Crystal  Space group  Functional  Remark  ΔH_f [eV per atom]
MnFeAuC  P2/m  rev-vdW-DF2  doubtful: it includes the strain energy of another functional's geometry  0.01
La2RuPd  Amm2  DFT-PBEsol  -  -0.43